DFT results

CuScSe2, thin (110)-oriented layer, ~11 Å thick, indexed on the ordered crystal's axes by HSEsol -> E_vac − E_VBM 5.75 eV
Ag2CdS3SiTe (Cm, no. 8), (010) surface plane, film thickness 3.9 Å by DFT-HSE06 -> E_vac − E_VBM 5.97 eV
lutetium(III) telluride (Fddd, no. 70), (001) surface plane, film thickness 6.3 Å by DFT-PBEsol -> E_vac − E_VBM 4.73 eV
Cd2SSe (I-42d, no. 122), (110) surface plane, film thickness 6.3 Å by vdW-DF-cx -> E_vac − E_VBM 5.80 eV
HgZn2Te3 (Cc), (010) surface, 6.6 Å film by HSEsol -> E_vac − E_VBM 5.65 eV
Mo5S7SeTe2, 2D form by HISS (remark: doubtful) -> E_vac − E_VBM 6.13 eV
Cl4Cu2KLi (I222, no. 23), (001) surface plane, film thickness 16.0 Å by DFT-HSE06 -> E_vac − E_VBM 6.28 eV
GaPtS (P21, no. 4), (100) surface plane, film thickness 11.0 Å by DFT (LDA) -> E_vac − E_VBM 5.36 eV